With HSE06 hybrid DFT, we obtain for the (110) facet of AuCuSi (F-43m, #216) (6.1 Å film) a work function of 4.62 eV. Calculations on MnAl4 (I4/m, #87) with PBEsol+SOC yield a net magnetic moment of 0.26 μB/atom.